Relaxed structures from a DFT study of Ge on Al's site at the threading mixed (a+c) dislocation in AlN (P63mc)

They can include metastable forms and reference structures, such as a clean host or a free molecule. Learned potentials proposed many of the starting structures, and made any amorphous part.

The defect in the dipole's cell (Al335GeN336, charge +1), relaxed in r2SCAN:
672
Lattice="18.421 -18.8895 1.8583 18.7425 18.8895 -2.6399 0 0 9.9566" pbc="T T T"
N 22.892 11.657 -1.551
N 16.701 11.75 -1.466
Al 27.483 7.238 -1.414
N 19.83 11.698 -1.427
Al 25.935 9.856 -1.276
N 21.56 14.377 -1.283
N 15.327 14.516 -1.347
Al 13.492 9.949 -1.153
N 18.482 14.418 -1.245
Al 24.431 7.21 -1.084
Al 26.064 4.582 -1.046
Al 15.109 7.206 -1
Al 22.873 9.873 -1.005
Al 24.46 12.522 -1.025
N 20.391 17.099 -0.973
N 17.31 17.159 -0.954
Al 18.258 7.214 -0.886
Al 21.365 7.202 -0.913
Al 16.654 9.921 -0.941
Al 19.787 9.894 -0.894
Al 15.138 12.658 -0.926
Al 27.894 2.032 -0.762
Al 16.833 4.516 -0.799
Al 19.956 4.519 -0.77
Al 23.034 4.521 -0.842
Al 18.305 12.598 -0.792
Al 21.408 12.57 -0.825
Al 31.412 1.239 -0.656
Al 24.844 1.854 -0.671
Al 34.494 0.985 -0.637
Al 18.679 1.819 -0.579
Al 21.765 1.821 -0.601
Al 17.004 15.341 -0.585
Al 20.083 15.285 -0.574
Al 29.58 -0.487 -0.497
Al 23.572 -0.873 -0.379
Al 26.628 -0.788 -0.375
N 31.872 4.676 -0.312
Al 18.916 18.015 -0.267
Al 25.397 -3.548 -0.106
Al 9.441 0.452 -0.073
Al 33.413 3.705 -0.093
N 7.097 4.418 -0.015
Ge 28.562 -3.457 0.086
Al 6.553 0.778 0.054
Al 3.497 0.868 0.063
Al 27.173 -6.272 0.187
Al 13.177 -3.684 0.23
N 28.971 4.652 0.319
N 8.837 7.107 0.303
Al 5.432 3.538 0.388
Al 30.314 -6.133 0.53
N 10.375 4.274 0.478
N 27.433 7.253 0.466
N 10.408 9.93 0.461
N 8.716 -4.669 0.626
Al 8.622 3.433 0.601
N 25.894 9.882 0.609
Al 11.765 -6.375 0.703
Al 30.544 3.904 0.716
Al 7.196 6.208 0.701
N 11.966 7.123 0.654
N 7.169 -7.277 0.785
N 26.05 4.56 0.834
N 24.411 7.211 0.803
N 13.522 9.951 0.765
N 32.659 -1.545 0.937
Al 29.011 6.411 0.88
N 15.126 7.196 0.913
N 22.848 9.889 0.887
N 24.409 12.561 0.862
Al 10.254 -9.021 0.97
Al 10.271 -3.878 0.992
N 13.679 4.414 0.964
Al 10.363 6.125 1.043
N 18.268 7.209 1.018
N 21.363 7.2 0.983
Al 27.468 9.011 1.035
N 16.664 9.926 0.966
N 19.778 9.905 1.006
N 15.164 12.679 0.986
N 27.946 1.96 1.12
N 16.855 4.496 1.109
N 19.974 4.505 1.131
N 23.043 4.507 1.05
N 18.289 12.622 1.111
N 21.372 12.598 1.071
Al 8.742 -6.416 1.196
N 5.82 -4.576 1.161
Al 32.44 -3.319 1.246
N 31.442 1.371 1.239
N 24.873 1.826 1.228
Al 11.938 8.973 1.198
N 34.51 1.045 1.269
N 12.503 1.611 1.328
N 15.608 1.762 1.313
N 18.704 1.8 1.324
N 21.792 1.801 1.3
Al 25.978 6.35 1.305
N 20.025 15.321 1.326
N 16.937 15.36 1.316
N 29.552 -0.518 1.366
Al 27.617 3.751 1.389
Al 13.556 6.258 1.419
Al 24.406 8.986 1.367
Al 13.537 11.768 1.367
N 7.793 -1.97 1.495
N 20.523 -0.908 1.533
N 23.601 -0.898 1.52
N 26.65 -0.818 1.508
Al 12.163 3.438 1.541
Al 22.926 6.306 1.543
Al 15.079 9.019 1.462
Al 22.911 11.652 1.537
N 4.726 -1.836 1.602
N 11.32 -1.332 1.63
N 14.353 -0.996 1.633
N 17.439 -0.92 1.568
Al 34.293 -0.772 1.629
Al 24.612 3.637 1.643
Al 16.714 6.313 1.598
Al 19.838 6.31 1.634
Al 18.224 9.01 1.583
Al 21.332 8.989 1.552
Al 16.704 11.719 1.602
N 18.863 18.053 1.63
N 22.324 -14.386 1.711
N 19.206 -14.339 1.727
Al 7.383 -3.751 1.723
N 22.335 -3.617 1.733
Al 15.322 3.581 1.717
Al 19.833 11.684 1.652
Al 15.334 14.439 1.747
N 19.24 -3.615 1.753
N 25.448 -3.585 1.794
Al 31.311 -0.492 1.777
N 9.414 0.485 1.789
Al 18.45 3.613 1.776
Al 21.547 3.612 1.753
N 33.385 3.783 1.778
Al 18.467 14.389 1.836
Al 21.55 14.355 1.802
Al 18.842 -17.978 1.949
N 16.15 -14.273 1.884
N 20.932 -11.686 1.872
N 24.081 -11.733 1.93
N 22.548 -9.019 1.934
N 20.937 -6.317 1.875
N 24.062 -6.318 1.915
N 16.173 -3.636 1.861
N 28.539 -3.404 1.937
N 6.561 0.819 1.943
Al 23.372 0.922 1.941
Al 26.476 1.017 1.885
Al 29.602 1.44 1.933
N 17.833 -11.647 1.97
N 19.429 -8.993 1.957
N 17.841 -6.31 1.959
Al 4.396 -3.645 1.978
Al 14.129 0.833 2.009
N 3.514 0.897 1.961
Al 17.197 0.897 1.99
Al 20.281 0.906 1.975
Al 33.047 2.004 2.04
N 16.341 -8.982 2.127
N 25.695 -9.021 2.055
N 27.213 -6.246 2.09
N 13.152 -3.76 2.097
Al 17.303 17.124 2.125
Al 20.372 17.073 2.105
Al 20.733 -15.295 2.214
N 14.766 -11.611 2.241
N 14.777 -6.344 2.18
Al 19.014 -1.803 2.208
Al 22.095 -1.798 2.185
Al 25.182 -1.751 2.201
Al 28.266 -1.574 2.199
Al 11.174 0.521 2.175
Al 17.664 -15.257 2.296
Al 15.946 -1.826 2.281
Al 9.488 -1.49 2.331
Al 6.346 -1.018 2.277
Al 3.247 -0.924 2.335
N 5.454 3.574 2.295
Al 19.373 -12.58 2.45
Al 22.474 -12.616 2.424
N 13.266 -8.975 2.443
Al 20.805 -4.508 2.376
Al 23.912 -4.497 2.401
Al 12.899 -1.97 2.392
Al 20.981 -9.903 2.51
Al 19.401 -7.201 2.522
Al 22.5 -7.213 2.494
N 30.419 -6.114 2.467
Al 17.736 -4.508 2.451
Al 27.058 -4.406 2.545
N 8.638 3.44 2.493
N 30.405 3.688 2.482
Al 16.317 -12.536 2.638
Al 17.898 -9.88 2.616
Al 24.103 -9.93 2.555
Al 25.638 -7.195 2.599
N 11.714 -6.344 2.581
Al 14.717 -4.553 2.649
Al 8.194 1.594 2.649
N 7.225 6.228 2.61
N 11.724 -11.599 2.661
Al 16.342 -7.205 2.688
Al 5.114 1.744 2.656
Al 2.034 1.804 2.661
Al 27.244 -9.945 2.751
N 10.144 -3.661 2.763
Al 31.954 4.598 2.802
N 28.956 6.358 2.761
Al 14.838 -9.856 2.874
N 10.204 -8.997 2.851
Al 28.795 -7.113 2.863
N 27.422 8.98 2.918
Al 13.296 -12.481 3.031
Al 13.295 -7.21 3.005
Al 7.101 4.376 3.048
N 10.419 6.128 2.965
N 8.687 -6.363 3.075
Al 11.703 -4.555 3.097
N 32.243 -3.424 3.06
N 11.974 8.965 3.114
Al 30.584 -4.361 3.165
N 25.927 6.311 3.192
Al 11.787 -9.854 3.259
N 27.521 3.665 3.256
N 13.584 6.245 3.329
N 24.369 8.967 3.256
N 13.552 11.789 3.281
Al 10.261 -7.249 3.444
N 12.142 3.451 3.432
Al 29.084 4.619 3.439
N 22.887 6.28 3.437
Al 8.806 7.087 3.363
N 15.095 9.021 3.373
N 21.312 8.983 3.448
N 22.892 11.657 3.427
N 34.243 -0.758 3.518
N 24.552 3.589 3.534
N 16.71 6.301 3.503
N 19.815 6.294 3.534
N 18.22 9.012 3.486
Al 10.377 9.905 3.519
N 16.709 11.744 3.51
N 7.282 -3.665 3.589
N 31.303 -0.538 3.645
N 15.3 3.562 3.624
Al 10.418 4.296 3.563
Al 27.483 7.237 3.564
N 19.831 11.698 3.551
N 15.324 14.501 3.645
Al 8.835 -4.626 3.744
N 18.418 3.588 3.68
N 21.503 3.578 3.652
Al 11.948 7.124 3.715
Al 25.935 9.856 3.703
N 18.474 14.42 3.738
N 21.557 14.377 3.696
N 23.331 0.879 3.843
N 26.438 0.948 3.789
N 29.549 1.327 3.822
Al 13.501 9.936 3.833
N 18.858 -17.946 3.851
Al 7.218 -7.257 3.883
N 4.325 -3.599 3.869
N 14.102 0.798 3.904
N 17.164 0.863 3.89
N 20.242 0.872 3.876
N 33.03 2.046 3.922
Al 26.065 4.581 3.933
Al 24.431 7.21 3.894
Al 32.662 -1.623 4.025
Al 13.655 4.452 4.025
Al 15.112 7.202 3.98
Al 16.657 9.917 4.039
Al 22.873 9.873 3.974
Al 24.46 12.522 3.953
N 20.389 17.099 4.006
N 17.307 17.153 4.026
N 20.748 -15.268 4.116
N 18.978 -1.837 4.107
N 22.066 -1.833 4.086
N 25.167 -1.798 4.102
N 28.265 -1.694 4.095
N 11.155 0.552 4.051
Al 23.034 4.52 4.136
Al 18.259 7.213 4.093
Al 21.366 7.202 4.066
Al 19.787 9.894 4.085
Al 15.147 12.646 4.061
N 17.668 -15.223 4.191
N 15.907 -1.865 4.177
N 9.429 -1.383 4.233
N 6.285 -0.963 4.179
N 3.189 -0.878 4.235
Al 27.897 2.031 4.218
Al 16.834 4.514 4.18
Al 19.957 4.518 4.209
Al 18.305 12.598 4.188
Al 21.407 12.57 4.154
N 19.372 -12.56 4.346
N 22.486 -12.592 4.327
Al 5.835 -4.598 4.259
N 17.697 -4.536 4.345
N 20.784 -4.529 4.276
N 23.916 -4.517 4.307
N 12.881 -2.025 4.271
Al 34.502 0.992 4.348
Al 31.415 1.24 4.331
Al 24.848 1.851 4.309
N 20.977 -9.894 4.41
N 19.379 -7.209 4.418
N 22.497 -7.217 4.397
Al 12.504 1.675 4.399
Al 15.591 1.791 4.388
Al 18.68 1.818 4.4
Al 21.768 1.82 4.377
Al 16.975 15.335 4.397
Al 20.076 15.285 4.406
N 16.299 -12.513 4.524
N 17.877 -9.873 4.508
N 24.116 -9.921 4.462
N 25.658 -7.203 4.511
N 14.656 -4.589 4.533
N 27.114 -4.439 4.455
Al 29.58 -0.49 4.473
N 8.143 1.659 4.54
Al 17.381 -17.03 4.579
N 16.3 -7.218 4.577
Al 7.742 -2.044 4.594
Al 17.422 -0.896 4.645
Al 20.501 -0.89 4.61
Al 23.583 -0.876 4.599
Al 26.66 -0.803 4.598
N 1.987 1.845 4.56
N 5.071 1.791 4.555
N 27.273 -9.952 4.666
Al 4.698 -1.868 4.681
Al 11.291 -1.213 4.726
Al 14.339 -0.955 4.709
N 31.866 4.673 4.666
Al 18.91 18.012 4.712
Al 19.247 -14.369 4.81
Al 22.347 -14.415 4.785
N 14.798 -9.866 4.76
N 28.831 -7.136 4.776
Al 19.227 -3.598 4.832
Al 22.317 -3.598 4.808
N 13.245 -12.51 4.91
Al 20.946 -11.698 4.95
N 13.238 -7.238 4.889
Al 16.171 -3.61 4.946
Al 25.442 -3.559 4.867
Al 9.441 0.452 4.905
Al 33.412 3.707 4.885
Al 16.212 -14.308 4.977
Al 24.075 -11.747 4.999
Al 19.439 -8.99 5.038
Al 22.541 -9.017 5.008
Al 17.845 -6.297 5.042
Al 20.928 -6.305 4.952
Al 24.042 -6.306 4.986
N 11.618 -4.636 4.965
N 30.392 -4.302 5
Al 6.554 0.778 5.032
Al 3.498 0.868 5.042
N 7.097 4.416 4.963
Al 17.869 -11.659 5.056
N 11.739 -9.881 5.141
Al 25.672 -9.028 5.124
Al 28.643 -3.459 5.078
Al 16.367 -8.98 5.216
Al 27.186 -6.25 5.157
Al 13.178 -3.684 5.208
Al 14.82 -11.633 5.335
N 10.203 -7.281 5.323
Al 14.798 -6.323 5.274
N 28.97 4.648 5.301
N 8.835 7.103 5.281
Al 5.432 3.538 5.366
N 27.433 7.252 5.444
N 10.402 9.916 5.435
Al 13.309 -8.986 5.537
Al 30.357 -6.163 5.536
N 10.375 4.273 5.457
N 8.716 -4.669 5.605
Al 8.622 3.433 5.58
N 11.965 7.12 5.633
N 25.894 9.882 5.587
Al 11.765 -6.375 5.681
Al 30.541 3.898 5.701
Al 7.195 6.207 5.679
Al 11.784 -11.626 5.76
N 7.169 -7.277 5.763
N 26.051 4.557 5.813
N 24.411 7.211 5.781
N 13.519 9.95 5.75
N 24.409 12.561 5.841
Al 10.254 -9.021 5.949
N 32.647 -1.586 5.918
N 13.679 4.413 5.942
Al 29.01 6.409 5.859
N 15.126 7.196 5.893
N 16.663 9.927 5.946
N 22.848 9.889 5.866
Al 10.271 -3.878 5.97
N 23.045 4.506 6.029
Al 10.362 6.123 6.021
N 18.268 7.209 5.997
N 21.364 7.2 5.961
Al 27.468 9.01 6.013
N 19.777 9.905 5.984
N 21.37 12.597 6.05
N 15.153 12.67 5.967
N 5.819 -4.576 6.14
Al 32.277 -3.403 6.122
N 27.947 1.952 6.1
N 16.855 4.496 6.088
N 19.975 4.505 6.109
N 18.284 12.62 6.09
Al 8.742 -6.416 6.175
N 31.442 1.356 6.225
N 24.877 1.82 6.209
Al 11.936 8.97 6.176
N 29.557 -0.537 6.345
N 34.507 1.032 6.252
N 12.503 1.611 6.306
N 15.608 1.762 6.292
N 18.704 1.8 6.302
N 21.794 1.8 6.278
Al 25.978 6.348 6.284
Al 24.406 8.986 6.345
Al 13.512 11.783 6.342
N 20.017 15.32 6.305
N 16.908 15.355 6.297
Al 27.616 3.744 6.368
Al 13.556 6.257 6.397
Al 15.077 9.022 6.441
N 17.333 -16.994 6.476
N 7.793 -1.97 6.473
N 17.44 -0.92 6.546
N 20.525 -0.909 6.511
N 23.606 -0.901 6.498
N 26.671 -0.842 6.495
Al 12.163 3.438 6.519
Al 22.926 6.305 6.521
Al 21.332 8.989 6.53
Al 22.909 11.652 6.516
N 4.725 -1.836 6.581
N 11.32 -1.332 6.609
N 14.353 -0.996 6.611
Al 34.276 -0.795 6.605
Al 24.613 3.633 6.62
Al 16.714 6.314 6.576
Al 19.838 6.311 6.613
Al 18.222 9.011 6.562
Al 16.695 11.723 6.581
Al 19.83 11.685 6.63
N 18.854 18.05 6.609
N 22.324 -14.387 6.689
N 19.207 -14.338 6.706
Al 7.382 -3.75 6.702
N 19.242 -3.615 6.731
N 22.34 -3.618 6.712
Al 15.322 3.581 6.696
Al 21.548 3.611 6.731
Al 15.261 14.453 6.682
N 20.932 -11.686 6.85
N 16.173 -3.636 6.84
N 25.467 -3.591 6.773
Al 31.316 -0.514 6.755
N 9.414 0.485 6.767
Al 18.45 3.613 6.754
N 33.385 3.779 6.755
Al 18.449 14.39 6.807
Al 21.544 14.355 6.779
Al 18.846 -17.976 6.929
N 16.15 -14.272 6.863
N 24.08 -11.734 6.909
N 17.833 -11.646 6.948
N 19.429 -8.993 6.935
N 22.548 -9.019 6.912
N 17.841 -6.31 6.937
N 20.937 -6.317 6.853
N 24.062 -6.32 6.892
N 6.561 0.818 6.921
N 3.514 0.897 6.94
Al 23.373 0.92 6.919
Al 26.481 1 6.86
Al 29.595 1.408 6.904
N 25.693 -9.025 7.035
Al 4.394 -3.645 6.957
N 28.648 -3.475 6.978
Al 14.129 0.832 6.987
Al 17.198 0.897 6.968
Al 20.282 0.906 6.953
Al 33.047 1.998 7.016
N 16.34 -8.982 7.105
N 27.21 -6.259 7.069
N 13.152 -3.76 7.075
Al 17.288 17.12 7.096
Al 20.366 17.072 7.081
Al 20.733 -15.295 7.193
N 14.765 -11.612 7.22
N 14.777 -6.344 7.158
Al 19.015 -1.803 7.186
Al 22.097 -1.799 7.162
Al 25.186 -1.759 7.172
Al 28.289 -1.63 7.161
Al 11.174 0.521 7.154
Al 17.665 -15.255 7.275
Al 15.947 -1.826 7.259
Al 9.488 -1.49 7.309
Al 6.345 -1.018 7.255
Al 3.245 -0.924 7.314
N 5.454 3.574 7.273
Al 19.373 -12.58 7.428
Al 22.473 -12.617 7.402
N 13.265 -8.976 7.421
N 30.394 -6.156 7.437
Al 17.737 -4.508 7.429
Al 20.807 -4.508 7.353
Al 23.919 -4.499 7.372
Al 12.9 -1.97 7.37
Al 20.98 -9.903 7.489
Al 24.101 -9.931 7.533
Al 19.401 -7.201 7.5
Al 22.5 -7.213 7.471
Al 27.085 -4.414 7.482
N 8.638 3.439 7.471
N 30.409 3.691 7.468
Al 16.317 -12.536 7.617
N 11.723 -11.6 7.639
Al 17.898 -9.88 7.594
Al 25.636 -7.198 7.573
N 11.714 -6.345 7.56
Al 14.717 -4.553 7.628
Al 8.194 1.594 7.627
Al 5.113 1.743 7.634
Al 2.033 1.803 7.64
N 7.223 6.227 7.588
Al 27.241 -9.951 7.728
Al 16.342 -7.205 7.667
N 10.143 -3.661 7.741
N 28.956 6.36 7.739
N 10.203 -8.998 7.829
Al 28.788 -7.132 7.838
Al 31.957 4.6 7.781
Al 14.838 -9.856 7.852
N 10.418 6.128 7.943
N 27.422 8.98 7.897
Al 13.294 -12.483 8.009
Al 13.294 -7.21 7.983
Al 30.356 -4.306 7.96
N 32.146 -3.456 7.986
Al 7.101 4.375 8.026
N 8.687 -6.363 8.053
Al 11.703 -4.555 8.075
N 11.969 8.966 8.093
Al 11.786 -9.854 8.237
N 27.521 3.665 8.234
N 25.927 6.311 8.17
N 24.369 8.967 8.234
N 13.583 6.247 8.308
Al 8.805 7.086 8.342
N 13.525 11.819 8.261
Al 10.261 -7.249 8.422
N 12.142 3.451 8.411
Al 29.084 4.62 8.415
N 22.887 6.28 8.415
N 15.089 9.029 8.351
N 21.311 8.983 8.426
N 34.221 -0.772 8.494
N 24.551 3.589 8.512
Al 10.418 4.296 8.541
N 16.708 6.304 8.482
N 19.814 6.295 8.513
N 18.217 9.015 8.465
Al 10.371 9.9 8.501
N 7.28 -3.665 8.567
N 31.291 -0.545 8.628
N 15.3 3.563 8.602
N 21.502 3.579 8.63
Al 8.834 -4.626 8.722
N 18.417 3.588 8.658
Al 11.947 7.125 8.693
N 18.857 -17.948 8.83
N 4.322 -3.599 8.848
N 23.328 0.88 8.82
N 26.435 0.946 8.764
N 29.537 1.314 8.792
Al 7.217 -7.258 8.861
N 14.102 0.799 8.882
N 17.163 0.863 8.868
N 20.241 0.872 8.854
N 33.027 2.044 8.897
Al 32.631 -1.665 8.972
N 11.154 0.553 9.029
Al 13.655 4.453 9.003
N 20.748 -15.269 9.095
N 18.976 -1.837 9.085
N 22.061 -1.833 9.063
N 25.154 -1.798 9.076
N 28.247 -1.704 9.085
N 17.667 -15.226 9.17
Al 5.833 -4.598 9.237
N 12.88 -2.025 9.249
N 15.906 -1.865 9.155
N 9.429 -1.382 9.211
N 6.284 -0.963 9.158
N 3.185 -0.878 9.214
N 19.371 -12.561 9.325
N 22.486 -12.593 9.305
N 17.695 -4.537 9.323
N 20.778 -4.531 9.253
N 23.903 -4.521 9.279
N 20.976 -9.895 9.388
N 24.114 -9.922 9.441
N 19.377 -7.21 9.397
N 22.493 -7.219 9.375
N 27.063 -4.442 9.417
Al 12.503 1.675 9.377
Al 15.59 1.792 9.366
N 16.299 -12.515 9.503
N 17.877 -9.873 9.486
N 25.649 -7.202 9.488
N 14.656 -4.589 9.512
N 8.142 1.659 9.518
N 1.984 1.844 9.538
N 5.07 1.791 9.533
Al 17.378 -17.035 9.557
N 27.269 -9.956 9.645
N 16.299 -7.219 9.556
Al 7.741 -2.044 9.572
Al 17.42 -0.896 9.623
Al 20.497 -0.889 9.589
N 14.798 -9.865 9.739
Al 4.696 -1.868 9.659
Al 11.291 -1.213 9.704
Al 14.338 -0.954 9.687
Al 19.246 -14.371 9.788
Al 22.346 -14.416 9.764
N 28.809 -7.151 9.759
N 30.174 -4.333 9.818
Al 19.224 -3.598 9.81
Al 22.307 -3.599 9.786
N 13.246 -12.51 9.887
Al 20.946 -11.699 9.928
N 13.238 -7.238 9.867
Al 20.925 -6.306 9.931
N 11.619 -4.636 9.943
Al 16.17 -3.61 9.925
Al 16.211 -14.31 9.955
Al 17.869 -11.659 10.035
Al 24.074 -11.748 9.978
Al 19.438 -8.991 10.016
Al 22.539 -9.018 9.987
Al 17.844 -6.297 10.02
Al 24.034 -6.307 9.966
N 11.739 -9.881 10.119
Al 25.669 -9.03 10.101
Al 16.367 -8.98 10.194
Al 14.82 -11.633 10.313
N 10.203 -7.281 10.302
Al 14.797 -6.323 10.253
Al 13.309 -8.986 10.516
Al 11.784 -11.626 10.738
N 17.328 -16.997 11.453
